First-principles data

With optB88-vdW//rev-vdW-DF2, we obtain for the decomposition of surface-bound MoOCl₄ to surface-bound MoOCl₃ and Cl on Mo(110) with 10.7 coadsorbed Si atoms per nm² (1.12 nm² cell) (remark: the same calculation in rev-vdW-DF2 missed its lab check on clean surfaces' barriers) an Ea,app (from the gas-phase reactant) of -2.37 eV.